Calculated properties

crystal	space group	system	theory	remark	WF [eV]	observed
hexagonal yttrium palladium zinc germanide (Y3PdZn3Ge2)	P-62m, No. 189	(10-10)-oriented surface, slab thickness = 5.9 Å	HSE06	-	3.12	-
rhombohedral intermetallic Au3In3Sn(10-11) surface	R-3, No. 148	slab thickness = 13.1 Å	GGA-PBEsol	-	4.17	-
platinum nickel oxide (PtNiO2)	-	film with its surfaces parallel to the (11-20) planes, ≈7-Å-thick layer with the outermost Ni substituted by Hg, indices in the ordered crystal's lattice basis	HSE06	doubtful: the cells may be in different spin or electronic states, so their differences needn't come from the stated change	4.11	-
C40 CrSi2(0001) surface	P6222, No. 180	slab thickness = 6.3 Å	rSCAN	-	4.28	CrSi2 (P6222): work function = 3.9 eV (approximate mid-value of reported values)
tetragonal intermetallic ZrPt5Zn4(110) surface	P4/mmm, No. 123	slab thickness = 8.2 Å	vdW-DF3-opt2	-	4.69	-
SrAuAg	P-6m2	(11-20) surface, 7.1 Å film	rMS-RPBEl	doubtful	3.19	-
orthorhombic ordered Ta0.5Nb0.5Mo(010) surface	Cmm2, No. 35	slab thickness = 9.2 Å	GGA-PBEsol	-	4.66	-
Sc2SiS	-	(11-20) film, about 7 Å thick ({110} on the underlying cubic axes), with In for the outermost Sc	r²SCAN	doubtful	4.16	-
monoclinic zirconium palladium germanide (ZrPdGe)	P21/m, No. 11	(010)-oriented surface, slab thickness = 7.9 Å	r²SCAN+SOC	-	4.32	-
monoclinic intermetallic Ti3TaNb(110) surface	C2/m, No. 12	slab thickness = 6.4 Å	GGA-PBEsol	-	3.64	-
tetragonal intermetallic RuRh2Ga3(101) surface	P4/mmm, No. 123	slab thickness = 8.5 Å	r²SCAN+D3(BJ)	-	4.24	-
ScCu4P2	-	(11-20) film, about 8 Å thick (on the ordered crystal's own axes), with Ag for the outermost Cu	r²SCAN	-	4.54	-
monoclinic intermetallic Sr2Pd2Ga(100) surface	C2/c, No. 15	slab thickness = 9.8 Å	rMS-RPBEl	-	2.44	-
orthorhombic lead telluride (PbTe2)	Pnnm, No. 58	(001)-oriented surface, slab thickness = 7.1 Å	GGA-PBEsol	-	4.39	-
Ti4GaC2Se	P-6m2	(11-20) surface, 7.8 Å film	r²SCAN	-	3.47	-
intermetallic Li2CuSn2	-	film with its surfaces parallel to the (001) planes, approximately 10 Å thick, with In on the outermost Li sites	HISS	-	4.44	-
ZrAu2Ga	Fm-3m	(110) surface, 4.6 Å film	TASK	-	3.79	-
rhombohedral intermetallic Sc4Rh2NiGa(10-10) surface	R-3m, No. 166	slab thickness = 5.2 Å	HSE06	-	3.33	-
intermetallic Sc3RhCu2	-	film with its surfaces parallel to the (10-10) planes, ~8 Å thick ({211} of the parent cubic lattice), outermost Cu replaced by Ag	HISS+SOC	-	3.51	-
tetragonal intermetallic HfZrAg(110) surface	I4mm, No. 107	slab thickness = 11.3 Å	rev-vdW-DF2	-	3.99	-
FeCo3Ni2	C2/m	(100) surface, 10.4 Å film	HSE06	doubtful: the run may have ended in a false, metastable or unconverged electronic or spin state	3.95	-
orthorhombic As5 B4 Ga1(100) surface	Imm2, No. 44	slab thickness = 5.2 Å	r²SCAN	doubtful	5.51	-
Y2SiS	I41/amd	(001) surface, 11.3 Å film	r²SCAN+SOC	-	3.82	-
monoclinic intermetallic Rh2Pt5(001) surface	C2/m, No. 12	slab thickness = 18.2 Å	OFR2	-	5.23	-